Crystal; System; Method; Remark; Local s spin magnetization inside the PAW sphere [electrons]; p-electron spin moment of the atom within its PAW sphere [electrons]
a-InGaZnO4; "O atom (neighbours Zn at 2.09 Å (which has 4 O), In at 2.10 Å (4 O), In at 2.29 Å (6 O), In at 2.34 Å (6 O); H at 2.17 Å; 2.17 Å from the defect) at interstitial H (charge 0; as H on metal; nearest metals Zn at 1.7 Å, In at 2.1 Å, In at 2.7 Å, In at 3.1 Å and Ga at 3.3 Å)"; LAK on r²SCAN geometries; "a learned potential made the glass; the structure isn't a minimum in HSE06; this form is never the stable one in HSE06"; 0.008; 0.178